{"compound": "monoclinic zirconium oxide", "space_group": "P21/c, no. 14", "system": "H–Y complex (H_i–Y_Zr), charge +1, spin 1/2, about C1 symmetry, nucleus: Zr with 7 O at 2.06 to 2.31 Å, 2.13 Å from the atom with the most spin", "method": "r2SCAN on HSE06 geometries", "remark": "a lower, rearranged state exists; the isotropic part lacks core polarization; in a test radical the isotropic part was over 25% off the all-electron value", "axial ⁹¹Zr hyperfine coupling b (A∥ = a + 2b) [MHz]": 0.31}
{"compound": "ordered Hf0.5Zr0.5O2", "space_group": "Pc, no. 7", "system": "vacancy–Si complex (Vac_O–Si_Hf), polar orthorhombic phase, Hf and Zr in alternate (001) planes, charge +1, spin 1/2, on the O site with 2 Hf and 2 Zr at a mean 2.19 Å, about C1 symmetry, nucleus: Zr with 6 O at 2.06 to 2.27 Å, 3.4 Å from the atom with the most spin", "method": "HSE06", "remark": "hardly checked against measurements for such a metal; this charge is never the stable one; the orbital term is left out, and may be large; the isotropic part lacks core polarization", "axial ⁹¹Zr hyperfine coupling b (A∥ = a + 2b) [MHz]": -8.69}